Calculated properties

r2SCAN+rVV10 run on K3Ce2PaSe6 (No. 12) finished: enthalpy of formation = -1.86 eV per atom
r2SCAN run on Sr2AgCuF8 (No. 2) finished: single-crystal elastic constant C11 = 74.2 GPa, single-crystal elastic constant C12 = 34.9 GPa, single-crystal elastic constant C13 = 35.2 GPa, single-crystal elastic constant C22 = 93.6 GPa, single-crystal elastic constant C23 = 39.0 GPa, single-crystal elastic constant C33 = 74.8 GPa
r2SCAN run on Au3Bi (R-3m) finished: ε′(633 nm) = -4.0, Im(ε) at 633 nm = 31
r2SCAN shifted to the HSE06 gap run on SrAg2RuF8 (No. 10) finished: theoretical offset of the absorption onset above the band gap = 0.04 eV, photon energy at which the direct absorption coefficient reaches 10 μm⁻¹ = 2.45 eV, α_dir(589 nm) = 0.00 per μm, ideal solar cell efficiency for a 0.5 μm thick absorber with direct absorption only = 16.3 %
r2SCAN run on BaCl2F8 (I-4) finished: V/N = 15.8 A^3/atom
r2SCAN+rVV10 shifted to the HSE06 gap run on SnCl4·3H2O (P21/c) finished: index of refraction at 589 nm for light polarized 21° from the c-axis = 1.69, refractive index for 589 nm light polarised parallel to the b-axis = 1.71, real part of the refractive index at 589 nm with the electric field 21° off the a axis = 1.74
r2SCAN run on Y2Ni4AlGe3 (No. 115) finished: shear modulus of elasticity = 57.4 GPa, Young's modulus = 151 GPa, Poisson coefficient = 0.31, ρ = 6.93 g cm⁻³, K = 133 GPa, universal anisotropy index A^U = 0.37
r2SCAN+rVV10 run on C26H24CoN2O12 (No. 2) finished: single-crystal elastic constant C24 = 13.1 GPa, single-crystal elastic constant C25 = -2.9 GPa, single-crystal elastic constant C26 = 2.8 GPa, single-crystal elastic constant C34 = 10.8 GPa, single-crystal elastic constant C35 = -6.6 GPa, single-crystal elastic constant C36 = 2.5 GPa
HSE06 run on Ba6Sb3P (No. 14) finished: theoretical band-gap energy = 1.37 eV
r2SCAN+rVV10 run on KBBr4 (No. 31) finished: electron effective mass along the b axis = 0.62 m₀, m_e*[100] = 2.1 m₀, effective electron mass in the c direction = 7.7 m₀
r2SCAN run on TaCo3 (No. 166) finished: mean Ta Bader volume = 12.4 Å3, mean Co Bader volume = 11.7 Å3
r2SCAN run on Ba2Cd(HPO4)2(H2PO4)2 (No. 14) finished: single-crystal elastic constant C44 = 29.5 GPa, single-crystal elastic constant C55 = 28.1 GPa, single-crystal elastic constant C66 = 30.8 GPa, single-crystal elastic constant C15 = -5.0 GPa, single-crystal elastic constant C25 = -4.9 GPa, single-crystal elastic constant C35 = 1.5 GPa
r2SCAN+rVV10 run on C8H14Cl2Cu2N4S2 (No. 14) finished: number of electrons in occupied 1s states per H atom = 0.6, centre of gravity of the occupied H 1s states with respect to the top of the valence band = -7.00 eV, number of electrons in occupied 3p states per S atom = 4.4, centre of gravity of the occupied S 3p states with respect to the top of the valence band = -3.35 eV, number of electrons in occupied 3p states per Cl atom = 5.7, centre of gravity of the occupied Cl 3p states with respect to the top of the valence band = -2.86 eV
r2SCAN run on SrLa2Cu2 (P4/mbm) finished: Sr 4d PDOS at E_F (states/eV/Sr atom) = 0.87, La 5d PDOS at E_F (states/eV/La atom) = 1.40, La 4f PDOS at E_F (states/eV/La atom) = 0.14, Cu 3d PDOS at E_F (states/eV/Cu atom) = 0.065
r2SCAN+U run on C-type VP3O9 (No. 9) finished: conduction-band effective mass = 26.00 m₀
r2SCAN run on LaInS3 (No. 62) finished: single-crystal elastic constant C11 = 108 GPa, single-crystal elastic constant C12 = 52.6 GPa, single-crystal elastic constant C13 = 58.9 GPa, single-crystal elastic constant C22 = 135 GPa, single-crystal elastic constant C23 = 57.2 GPa, single-crystal elastic constant C33 = 141 GPa
r2SCAN+rVV10 run on Ni2AsSe2 (No. 194) finished: ⟨ε_2^inter⟩ (800–2500 nm) = 37
r2SCAN+rVV10 run on KEuPS4 (No. 11) finished: energy separation to the next valence band of the same spin = 0.00 eV, magnitude of the VBM offset between spin channels = 2.45 eV
r2SCAN run on NaHP2O6 (No. 15) finished: mean Na Bader volume = 9.3 Å3, mean H Bader volume = 1.1 Å3, mean P Bader volume = 3.0 Å3, mean O Bader volume = 18.1 Å3
r2SCAN run on Rh7Ir2 (No. 162) finished: theoretical band-gap energy = 0.00 eV
r2SCAN run on Sc2FeAl3 (No. 194) finished: logarithmic volume derivative of the magnetic moment = 0.99, K = 96.6 GPa
r2SCAN run on TbB3O6 (No. 60) finished: ⟨q_Bader⟩(Tb) = 2.32 e, ⟨q_Bader⟩(B) = 2.44 e, ⟨q_Bader⟩(O) = -1.61 e
r2SCAN+rVV10 run on Na3MgIn3I8 (No. 166) finished: energy above the ground-state hull = 52 meV atom⁻¹, atomisation energy per atom = 2.64 eV per atom, ρ = 4.20 g cm⁻³, ΔE_f with SOC = -0.973 eV per atom
r2SCAN run on Ta2V3Pt (No. 194) finished: CIELAB lightness L* = 82, CIELAB a* (+ red, − green) = -1, b* value = 1, CIELAB chroma C* = 1
r2SCAN run on Y6AuP2Se3 (No. 12) finished: interband imaginary permittivity ε″ at 3 eV = 5.3, interband imaginary permittivity ε″ at 5 eV = 7.7
r2SCAN run on KZnSeF (No. 186) finished: distance between the nearest zinc and fluorine atoms = 1.96 Å, distance between the nearest zinc and selenium atoms = 2.46 Å, distance between the nearest potassium and fluorine atoms = 2.55 Å
r2SCAN+rVV10 run on La6AuTe5 (No. 12) finished: density of states at the Fermi level = 0.52 per eV per atom
r2SCAN+rVV10 run on ThSe2I2 (C2/m) finished: pressure derivative of the band gap = -133 meV/GPa, theoretical bandgap volume deformation potential α_V = 1.70 eV, theoretical derivative of the smallest direct gap with respect to ln V = 1.64 eV, K = 12.8 GPa
r2SCAN run on AgInMoO5 (No. 15) finished: energy above the ground-state hull = 79 meV atom⁻¹, atomisation energy per atom = 4.74 eV per atom, ρ = 5.55 g cm⁻³
HSE06 run on C8H2Cl5N (P21/m) finished: theoretical band-gap energy = 3.46 eV
r2SCAN run on NaCa2InF8 (No. 47) finished: absolute value of the nuclear quadrupole coupling constant of calcium = 1.30 MHz, highest-frequency Ca NQR line = 0.273 MHz, electric field gradient (EFG) V_zz at indium nuclei = 8.27 ×10²¹ V/m², electric field gradient asymmetry η at the indium nucleus = 0.49, absolute value of the nuclear quadrupole coupling constant of indium = 154 MHz, highest-frequency In NQR line = 25.2 MHz
r2SCAN+rVV10 run on NiCo2Te6 (No. 162) finished: enthalpy of formation = -0.21 eV per atom